Formula  Symmetry  Case  Method  Remark  Result
AlCl2I* → AlClI* + Cl* step on the (101) face of Al/Cu-terminated θ-CuAl2  -  -  harmonic transition-state theory on r²SCAN+rVV10//rev-vdW-DF2  the same calculation in rev-vdW-DF2 missed its lab check on barriers  log10 k_fwd (s⁻¹) at 200 °C 11.9; log10 k_fwd (s⁻¹) at 300 °C 12.1; log10 k_fwd (s⁻¹) at 400 °C 12.2; log10 of the reverse reaction rate per site in s⁻¹ at unit coverages and 300 °C 11.4; log₁₀ of the surface reaction probability per collision from the gas phase at 300 °C 0.0
a-Ga-Zn-O (cation ratio Ga:Zn = 5:1)  -  Zn atom (bonded to 4 O at 1.94 to 2.00 Å), defect-free, quenched sample 7  LAK on r²SCAN geometries  such values missed their lab check; a learned potential made the glass  QCC C_Q for Zn-67 15.9 MHz
monoclinic HfO2  P21/c  La on Hf's site next to W on Hf's site, charge +2, spin 1/2, about C1 symmetry, nucleus: O with 2 Hf at 2.04 to 2.08 Å, 1 O at 2.09 Å and 1 La at 2.36 Å, 2.09 Å from the atom with the most spin  HSE06  -  ¹⁷O A-tensor eigenvalue of smallest magnitude 13.7 MHz; oxygen-17 hyperfine interaction tensor eigenvalue with the middle absolute value 15.2 MHz; ¹⁷O A-tensor eigenvalue of largest magnitude -207 MHz; A_iso^core(¹⁷O) 63.6 MHz
amorphous ZrF4 model  -  reaction Zr* + 4 F* + 3 Sn(acac)2(g) → Zr vacancy + ZrF(acac)3(g) + 3 SnF(acac)(g) at a top Zr atom (originally bonded to 6 F), 1.39 nm² cell  r²SCAN+rVV10  this method missed its lab check on which materials etch; one site of one small amorphous model  total reaction energy per atom removed 2.09 eV
(101) surface of α-cristobalite SiO2 with 4.9 Q³ silanols per nm²  -  reaction O-WF5* + tBuOH → O-WF4(OtBu)* + HF (co-reactant's ligand exchange; following O-H* + WF6 → O-WF5* + HF; the grafted W is bonded to one O of the surface), 1.63 nm² cell  r²SCAN+rVV10  -  E_HOMO (slab, vs. vacuum, before reaction) -8.51 eV; slab ε_LUMO referenced to the vacuum level (before reaction) -5.16 eV; outward dipole change Δμ per cell (TS − initial surface) 0.28 e Å
gaseous GaCl(NEt2)  -  name: chloro(diethylamido)gallium  binary-encounter-Bethe (BEB) theory on G0W0 levels//ωB97X-D3(BJ)  not checked against measurements  kiz (Maxwellian, Te = 2 eV) 6.6e-16 m³/s; kiz (Maxwellian, Te = 3 eV) 4.8e-15 m³/s; kiz (Maxwellian, Te = 5 eV) 3e-14 m³/s; kiz (Maxwellian, Te = 10 eV) 1.5e-13 m³/s
amorphous-phase Zn2SiO4  -  reaction Si-O + CH3OH → Si-OCH3 + H-O of one molecule with one Si-O bond, at one 1.58 Å bond picked for a low transition state, with the attacked Si bonded to 4 O, and the leaving O to 1 Si and 1 Zn at an angle of 136° to the bond  rev-vdW-DF2 on r²SCAN+rVV10 geometries  the same calculation in r2SCAN+rVV10 missed its lab check on reaction energies; a learned potential made the glass; other bonds change too; the search is unsure in glasses with a metal; the attacked bond doesn't fully break; counted from a lower form of the glass  reaction energy ΔE referenced to the isolated molecule and the bare glass, negative if favorable 0.15 eV
a 2-atom Cu cluster on Si(111), with one CH3 on each top Si atom  -  lowest form found, unreacted with the surface  HSE06+D3(BJ)//r²SCAN+rVV10  the same calculation in r2SCAN+rVV10 missed its lab check; an atom lies within the surface; may include a change of the surface itself; the lowest form lies wholly beneath the top layer; a much lower form may have been missed; the flat form isn't level  binding energy per atom relative to isolated adatoms (positive = bound) 0.05 eV; detachment energy of one atom to an isolated adatom 0.09 eV; average binding energy per atom of the supported cluster, free-atom reference (positive = bound) 1.86 eV
amorphous InGaZn4O7 capped with amorphous HfO2  -  O atom (bonded to 3 Hf at 2.00 to 2.77 Å and 1 Zn at 2.07 Å; 2.3 Å from the defect's centre; 3.6 Å into the amorphous HfO2 from the interface) at an O vacancy (charge 0; 3.1 Å into the amorphous HfO2 from the interface) in a stack  r²SCAN ΔSCF on HSE06 geometries  atoms' shifts narrowly missed their lab check; one small model of the interface; includes a wider rearrangement of the stack  oxygen 1s binding energy minus its average over the interior of the amorphous HfO2 lacking the defect -0.39 eV
non-crystalline In–Ga–Zn oxide with [In]:[Ga]:[Zn] = 2:1:2  -  O atom (bonded to 2 In and 2 Ga at 1.83 to 2.58 Å), defect-free, quenched sample 5  LAK on r²SCAN geometries  such values missed their lab check; a learned potential made the glass  ¹⁷O quadrupole coupling C_Q (eQV_zz/h) 4.11 MHz
atomic S on the Rh(110) surface  -  1.6 S atoms/nm², most stable site  RPBE on rescaled rev-vdW-DF2 geometries  the same calculation in rev-vdW-DF2 missed its lab check on pure metals  energy of adsorption per S atom from H2S gas with release of H2 gas (negative for an exothermic process) -1.81 eV
zinc-blende InAs  No. 216  bromine on the arsenic site, charge +2, no free-carrier scattering, 1e20 defects/cm³  PBEsol (partly with r²SCAN force constants) + T-matrix and Boltzmann transport  the same calculation in r2SCAN missed its lab check on dopants that give free carriers; the host's gap nearly or wholly closes in this functional  κL (300 K, defect mass perturbation only) 20.8 W/mK
reaction Ir(MeCp)(chd)* + O* → Ir(cyclo[CH2CHCHCHCHCH])(MeCp)* + OH* on Ir(100)  -  chd: 1,3-cyclohexadiene  r²SCAN+rVV10//rev-vdW-DF2  the same calculation in rev-vdW-DF2 missed its lab check; an adsorbate's ring lies on the surface, and has nearly left its metal; DFT didn't follow the whole path  reaction barrier referenced to the separately adsorbed reactants 0.57 eV
non-crystalline In–Ga–Zn oxide with [In]:[Ga]:[Zn] = 1:3:6  -  O atom (bonded to 2 In and 2 Zn; 2.66 Å from the defect) at an O vacancy holding two H (charge 0; as two H on metals; the missing O was bonded to 3 In and 1 Zn; nearest metals Zn at 2.3 Å, In at 2.3 Å, In at 2.4 Å, In at 2.5 Å and In at 3.0 Å)  HSE06 on r²SCAN geometries  such values missed their lab check; a learned potential made the glass  ¹⁷O quadrupole coupling C_Q (eQV_zz/h) 3.33 MHz
the reaction Al(CH3CH(CH2)CH3)3* → Al(CH3CH(CH2)CH3)2* + CH3CH(CH2)CH3* on Al/Sc-terminated Al3Sc(111) precovered with 2.0 acac per nm²  -  2.03 nm² cell, acac: acetylacetonate  harmonic transition-state theory on optB88-vdW//rev-vdW-DF2  the same calculation in rev-vdW-DF2 missed its lab check on clean surfaces' barriers; the layer rearranges into a higher form than its reference, and a lower one may exist; may be too fast, as any rise to the separated fragments isn't counted  log10 k_fwd (s⁻¹) at 200 °C 9.3; log10 k_fwd (s⁻¹) at 300 °C 10.0; log10 k_fwd (s⁻¹) at 400 °C 10.5; log10 of the reactive uptake coefficient at 300 °C, excluding site blocking by the layer 0.0
clean InN(000-1)-2×2 with In adatoms  -  reaction NH3(g) → NH2* + H* (dissociative adsorption; NH2 goes to the In adatom and H to the N rest atom) at an adatom and the nearest rest atom (bare In and bare N), 1.30 nm² cell  r²SCAN+rVV10  -  d(N–In) at the TS (bond formed) 2.27 Å; d(H–N) at the TS (bond formed) 1.41 Å; R(N-H) in the transition-state geometry, bond broken 1.26 Å; lower bound on the magnitude of the imaginary frequency at the transition state 1151 1/cm
Ga substituting for Al at the Σ9 (221)[1-10] symmetric tilt grain boundary in fcc Al  -  one Ga atom per 0.48 nm² of boundary, pulled along its normal at 0 K with the lateral lattice held, 80-site bicrystal 5.6 Å across at its narrowest with boundaries 14 Å apart, strain counted from the clean bicrystal's length, tension positive  RPBE  -  normal stress σn (ε = 0%) 0.3 GPa; normal stress σn (ε = 3%) 2.8 GPa; normal stress σn (ε = 6%) 4.5 GPa; normal stress σn (ε = 9%) 5.9 GPa; normal stress σn (ε = 12%) 6.6 GPa; normal stress σn (ε = 15%) 7.0 GPa
a-In-Ga-O (cation ratio In:Ga = 1:5)  -  O atom (neighbours Ga at 1.82 Å (which has 4 O), Ga at 1.88 Å (4 O), Ga at 2.04 Å (4 O); 2.3 Å from the defect) at an O vacancy (charge 0; the missing O was bonded to 3 Ga; nearest metals Ga at 1.5 Å, Ga at 1.6 Å, Ga at 2.2 Å, Ga at 3.5 Å and Ga at 3.9 Å), 1 eV broadening, energy scale calibrated to ZnO's measured peak  r²SCAN with a full core hole  not checked against measurements; a learned potential made the glass  O K-edge absorption cross section at the 1st of 4 peaks 1.04 Mb; O K-edge absorption cross section at the 2nd of 4 peaks 1.01 Mb; O K-edge XANES peak cross-section (peak 3 of 4) 0.78 Mb; cross section at the 4th of 4 maxima in the O K-edge XANES 0.36 Mb
(110) surface of tungsten, initially bare, with 4.7 oxygen atoms added per square nanometer  -  recoil ejection of WO from the surface, kick along the outward normal to the group WO as a whole with ligands that it shared with its neighbours, which has 10 W-W, 1 W-O and 2 O-W bonds to the surface and whose W lies 1.15 Å below the highest atom, 0.85 nm² cell at 0 K, one trajectory after a recoil of 16.07 eV, the departing fragment being the kicked atoms with any ligands that hung on them, less any that have broken away  r²SCAN molecular dynamics  -  rise of the departing fragment at a time of 133.54 fs 3.54 Å; rise of the departing fragment at a time of 166.64 fs 4.02 Å; rise of the departing fragment at a time of 207.06 fs 4.51 Å
zinc-blende GaAs  No. 216  migration of the Sc_Ga–V_Ga pair, path: the lowest for long-range travel, charge -3  r2SCAN  a rival form or path lies close; this method missed its lab check  minimum eigenvalue of ΔPij = Pij(saddle) − ⟨Pij(ground state)⟩, averaged over orientations, P being the elastic dipole tensor (positive for expansion) -5.2 eV; intermediate principal value of the saddle-point elastic dipole tensor relative to the orientation-averaged ground state (positive = expansive) 0.7 eV; largest eigenvalue of ΔPij = Pij(saddle) − ⟨Pij(ground state)⟩ averaged over orientations (positive for lattice expansion) 3.9 eV
near-interfacial O_i defect in an a-HfO2/a-In2O3 stack  -  6.8 Å into the amorphous In2O3 from interface 1, bonded to 1 In + 2 O at charge +2, bonded to 4 In at charge -2  HSE06  one site in one model; its depth differs with its charge  net spin moment, q = -2 0.00 Bohr magnetons; shortest bond length of the O atom, to In, charge state -2 2.031 Å; intrinsic atomic orbital charge, O atom, q = -2 -0.83 e
TS geometry for migration of atomic oxygen into the RuAl(110) surface terminated by both Al and Ru  -  1.3 O atoms/nm², between its most stable site on the surface and that up to 2.15 Å deep  rev-vdW-DF2  -  largest host-lattice atomic displacement u_max 0.45 Å; lattice distortion energy of the host 1.28 eV
reaction 1/2 [NiCl2]2(g) + 2/3 SiH3CH3(g) → Ni(s) + 2/3 SiCl3CH3(g) + H2(g)  -  -  r²SCAN+rVV10//rev-vdW-DF2  this method missed its lab check, putting depositions too far uphill  ΔE_elec of reaction -2.35 eV; ΔG at 200 °C with each gas at 1 bar -2.39 eV; ΔG at 300 °C with each gas at 1 bar -2.39 eV; ΔG at 400 °C with each gas at 1 bar -2.40 eV
bare GaN(10-10)  -  surface Ga atom (bonded to 3 N, and to O of the adsorbate; level with the adsorbate-free surface's top heavy atom) beside intact adsorbed AlMe2(OiPr), coverage 1.01 per nm²  HSE06 ΔSCF on r²SCAN+rVV10 geometries  its lab check passed, but had no case like this; at best metastable, as a reacted form is lower  XPS chemical shift of Ga 2p3/2 from the substrate component 0.20 eV
β-Ga2O3, clean (010) surface  -  ordered monolayer of the phosphonic acid C12H27O3P (R-PO(OH)2 → RPO3H* + H*, R = dodecyl, H* on a surface anion), 1.46 molecules per nm², 1 per cell  rev-vdW-DF2  not checked against measurements; the uncoated surface has a lower, rebuilt form; protons moved, so the layer isn't quite the equation's product  energy change per molecule on reaction of the gas with the uncoated surface (negative if energy is released) -4.98 eV; reaction energy per unit area relative to the uncoated surface and gas-phase molecules (negative = favorable) -7.2 eV/nm²
C  No. 227  defect pair of a substitutional aluminum impurity and a substitutional boron impurity, charge +1, spin 1/2, about Cs symmetry, nucleus: C with 3 C at 1.50 Å and 1 Al at 1.84 Å, with the most spin  PBEsol on HSE06 geometries  probably depends on the cell's size  ¹³C isotropic hyperfine parameter a_iso 14.2 MHz; b(¹³C) (where A∥ = a + 2b) 19.9 MHz; site spin magnetisation (Voronoi-cell integration) 0.161 electrons
hexagonal wurtzite Al0.67Sc0.33N(0001) slab between the Ti-terminated (111) surfaces of two TiN electrodes shorted together  -  8 cation planes thick, ordered alloy with zigzag chains of the rarer cation, rock-salt TiN strained to fit the film, single domain, with 1/3 F added for each outermost cation at its top interface, polarized away from the top interface, at the interface that the polarization points toward  r²SCAN+rVV10  not checked against measurements; the electrode is strained by up to 5.6%; an interface reacted  film–electrode spacing, measured from the outermost cations to the first electrode plane 2.61 Å; first-layer buckling of the electrode 0.21 Å; area-normalized Bader charge of the adjacent half-electrode -0.16 e/nm²; average net Bader charge of the outermost N in the film -2.23 e; furthest extent of the film's nitrogen beyond its last cation layer towards the electrode -0.53 Å
4H-SiC  -  defect pair of magnesium on the silicon site and phosphorus on the carbon site, on the quasi-cubic site of C and the quasi-cubic site of Si, net spin 1 μB at charge 0 and 0 μB at charge -1  DD-r²SCAN  such barriers missed their lab check, and real ones can be far lower  classical electron capture barrier at charge 0 from the configuration coordinate diagram 2.31 eV; Marcus barrier height for hole trapping at the defect with charge -1 0.23 eV
dissociation of adsorbed CH3OH to adsorbed CH3O and H on Mo(321) with 1.8 preadsorbed acetylacetonate ligands per nm²  -  1.67 nm² cell, acac: acetylacetonate  r²SCAN+rVV10//rev-vdW-DF2  the same calculation in rev-vdW-DF2 missed its lab check on clean surfaces' barriers; the layer has a lower arrangement that the search missed; the clean surface's cell may differ in width  ΔΔE_TS (covered − clean, each vs. gas phase) -0.10 eV
non-crystalline In–Ga–Zn oxide with [In]:[Ga]:[Zn] = 4:1:1  -  In atom (with a share of the trapped electrons; neighbours O at 2.13, 2.15 and 2.23 Å; nearest metal In at 2.89 Å; 2.62 Å from the defect) at interstitial H (charge -1; as a hydroxyl; nearest metals In at 2.6 Å, In at 2.7 Å, In at 2.7 Å, In at 2.7 Å and In at 2.7 Å)  r2SCAN  a learned potential made the glass; the structure isn't a minimum in HSE06; it may ionize in a larger cell; metals trap two of the electrons, and in HSE06 such forms are almost never as stable as charge +1  sphere-projected s population difference for the same atom (defective minus defect-free) 0.18
single Fe adatom at a densely packed step edge of Cu(100)  -  -  r²SCAN+rVV10  -  E_step − E_terrace (adatom at the lower step edge) -0.517 eV
dissociation of PtF5 into PtF4 and F in the gas phase  -  -  CCSD(T)//ωB97X-D3(BJ)  not checked against measurements  bond dissociation energy D_0 1.31 eV